{"compound": "β-Ga2O3", "space_group": "C2/m", "system": "Pr on Ga's site, site 4i at 0.34 0 0.19, in the growth that favours it most", "method": "r2SCAN with HSE06 band edges", "energy of formation for net charge 0 with the electron chemical potential at the VBM [eV]": 2.36}
{"compound": "BaNpO₂(PO₄)·H₂O", "space_group": "P2₁/c, #14", "system": "(110) slab, top layer OH (out of BaO₂PH), then H, H (out of NpO₃H), O, OH (out of O₂H), O (out of BaO), BaO (out of BaO₃H), NpO₃ (out of NpO₃H), Np, P, BaOP (out of BaO₂PH) and O", "method": "r2SCAN meta-GGA", "ionisation energy of the slab (vacuum level minus highest occupied level) [eV]": 4.11, "directionally averaged tensile surface stress [N/m]": 0.6}
{"compound": "2H-WS2", "space_group": "P63/mmc", "system": "Sb on S's site, in the growth that favours it most", "method": "r2SCAN+rVV10 with HSE06 band edges", "E_form (E_F at midgap) [eV]": 0.98}
{"compound": "zinc-blende GaAs", "space_group": "F-43m", "system": "As on Ga's site next to N on As's site", "method": "HSE06 hybrid DFT", "complex binding energy for Fermi level at the valence band maximum (positive = bound) [eV]": -0.32, "complex binding energy for Fermi level in the middle of the gap (positive = bound) [eV]": 0.84, "complex binding energy for Fermi level at the conduction band minimum (positive = bound) [eV]": 1.02, "complex binding energy for neutral defects (positive = bound) [eV]": 1.02}
{"compound": "Zn₄TeSe₃", "space_group": "R3m, #160", "system": "Znᵢ diffusion, ion charge: 2, path: the easiest that leads in all three directions", "method": "r2SCAN+rVV10 on a learned potential's paths", "energy barrier for 3D migration [eV]": 0.92}
{"compound": "CaSc₂O₄", "space_group": "Cmcm, #63", "system": "V_O center, site 4c at 0 0.45 0.25", "method": "HSE06 hybrid DFT", "remark": "further charges may be stable", "(+1/+2) charge transition level above the VBM [eV]": 3.04, "(+1/+2) charge transition level below the CBM [eV]": 1.45, "(0/+1) charge transition level above the VBM [eV]": 4.41, "(0/+1) charge transition level below the CBM [eV]": 0.07}
{"compound": "Ba2YTaO6", "space_group": "Fm-3m", "system": "Ta vacancy, in the growth that favours it most", "method": "r2SCAN with HSE06 band edges", "remark": "The perfect crystal gains by a distortion that a defect or a carrier set off in another calculation, so it is probably unstable at 0 K, and these numbers are for the undistorted form", "energy of formation for net charge -4 with the electron chemical potential at the VBM [eV]": 14.21, "energy of formation for net charge -5 with the electron chemical potential at the VBM [eV]": 16.34}
{"compound": "Na₂Ga₂GeO₆", "space_group": "C2/m, #12", "system": "Sm_Na center", "method": "r2SCAN with HSE06 band edges", "remark": "further charges may be stable", "unpaired electron count excluding 4f shells at charge +2": 0.00, "unpaired electron count excluding 4f shells at charge +1": 1}